amorphous SiO$_2$ surface carrying 4.1 × 10¹⁴ OH/cm², band of the bend of OH bonded to Si (mixed with the Si-O stretch of OH bonded to Si; motion of the slab's own bonds; the 3rd highest in wavenumber of 3 such; 2 modes per cell) at the reacting site before the step O-H* + SiMe3(NC4H8) → O-SiMe2(NC4H8)* + CH4, in-plane cell area of 1.5 nm² by PBEsol (remark: not checked against measurements; one small patch, and a learned potential made the glass; rough, from few k-points) => infrared intensity (per cell, summed over both in-plane directions) 960 km/mol
Si (001) (2×1 phase, H-capped elsewhere), band of the symmetric Ge-H stretch of GeH3 bonded to Si (one mode per cell) at the reacting site after the step Ge2H6(g) → GeH3* + GeH3* (at the two atoms of one dimer (bare Si and bare Sn)), in-plane cell area of 2.4 nm² by r²SCAN+rVV10 (remark: not checked against measurements; the product may have lower forms) => infrared intensity (per cell, field normal to the surface) 22 km/mol
β-Si$_3$N$_4$(0001) with 6.0 NH$_2$/nm² and 6.0 NH/nm², band of the torsion of CH3 bonded to C (one mode per cell) at the reacting site after the step N-H* + Mo(NtBu)2(NMe2)2 → N-Mo(NtBu)2(NMe2)* + HNMe2, in-plane cell area of 1.5 nm² by r²SCAN+rVV10 (remark: not checked against measurements; the product may have lower forms) => infrared intensity (per cell, field normal to the surface) 0.1 km/mol
amorphous InGaZnO$_4$ surface carrying 6.9 × 10¹⁴ OH/cm², band of the symmetric Al-C stretch of CH3 bonded to Al (mixed with the rock of CH3 bonded to Al; one mode per cell) at the reacting site before the step O-H* + O-AlMe2* → (O)2AlMe* + CH4 (earlier: AlMe3 monomer binds at O-H and loses Me as CH4), in-plane cell area of 1.2 nm² by rev-vdW-DF2 (remark: not checked against measurements; one small patch, and a learned potential made the glass) => infrared intensity (per cell, field normal to the surface) 1.5 km/mol
hydroxylated monoclinic HfO2(-111), with 2.3 terminal OH and 2.3 bridging OH per nm², band of the Hf-O stretch of OH bonded to two Hf (mixed with the bend of OH bonded to two Hf; one mode per cell) at the reacting site after the step (O)2HfCl2* + H2O → (O)2HfCl(OH)* + HCl (earlier: HfCl4 binds at O-H and loses Cl as HCl, then the grafted group loses Cl as HCl to another O-H), 1.3 nm² cell by rev-vdW-DF2 (remark: not checked against measurements; the product may have lower forms) => infrared intensity (per cell, field normal to the surface) 63 km/mol